First-principles data

Compound, Space group, System, Functional, Result
orthorhombic In₂TeS, "Pmn2₁, No. 31", uniaxial strain ∥ [001]: +1%, B3LYP, computed Eg^dir 2.248 eV
PtAs2, Pa-3, -, DFT (LDA), computed Eg^dir 1.049 eV
monoclinic CaBi₂O₄, "C2/m, No. 12", -, DFT-HSE06, computed Eg^dir 3.158 eV
CaCdAg4S4, C2/m, -, DFT-HSE06, computed Eg^dir 0.977 eV
Ag2HgGeSe2Te2, Fmm2, +3% uniaxial strain along [100], DFT-HSE06, computed Eg^dir 0.466 eV; strain-induced change in total energy 3.097 meV per atom; applied uniaxial stress (σ > 0 for tension) 1.038 GPa
AgLaO2, R-3m, -, DFT-r2SCAN, computed Eg^dir 3.458 eV
trigonal SrPtSO₆, "P312, No. 149", -, DFT (LDA), computed Eg^dir 2.223 eV
orthorhombic Si₇C, "Pmm2, No. 25", using the Ge₇C cell parameters, DFT-HSE06, computed Eg^dir 0.420 eV